Computed values

When a Ga atom (bonded to 4 O; 2.60 Å from the defect) at interstitial H (charge -1; as a hydroxyl; nearest metals In at 2.5 Å, Ga at 2.5 Å, Ga at 2.6 Å, Zn at 2.6 Å and In at 3.1 Å) in amorphous InGaZnO4 of low density (5.53 g/cm³) is calculated with r2SCAN (remark: such values missed their lab check; a learned potential made the glass; metals trap two of the electrons, and in HSE06 such forms are almost never as stable as charge +1; includes a lasting rearrangement of the glass), the quadrupole interaction constant C_Q of the ⁷¹Ga nucleus is -15.6 MHz and the electric field gradient asymmetry parameter is 0.74.

When a Ga atom (bonded to 4 O at 1.82 to 1.86 Å) in amorphous Ga-Zn oxide (Ga:Zn = 2:1) (defect-free, quenched sample 2) is calculated with HSE06 on r2SCAN geometries (remark: such values missed their lab check; a learned potential made the glass), the quadrupole interaction constant C_Q of the ⁷¹Ga nucleus is 7.8 MHz.

When a Ga atom (bonded to 5 O at 1.84 to 2.12 Å) in amorphous indium gallium zinc oxide with an atomic ratio of In:Ga:Zn = 5:1:6 (undefected host, quenched structure no. 1) is calculated with r2SCAN (remark: such values missed their lab check; a learned potential made the glass), the quadrupole interaction constant C_Q of the ⁷¹Ga nucleus is -22.4 MHz and the electric field gradient asymmetry parameter is 0.67.

When a Ga atom (bonded to 5 O; 2.47 Å from the defect) at interstitial H (charge -1; as a hydroxyl; nearest metals Ga at 2.5 Å, Ga at 2.6 Å, In at 2.7 Å, In at 2.7 Å and In at 2.8 Å) in amorphous indium gallium zinc oxide with an atomic ratio of In:Ga:Zn = 2:1:1 is calculated with LAK on r2SCAN geometries (remark: such values missed their lab check; a learned potential made the glass; metals trap two of the electrons, and in HSE06 such forms are almost never as stable as charge +1; includes a lasting rearrangement of the glass), the quadrupole interaction constant C_Q of the ⁷¹Ga nucleus is 19.8 MHz.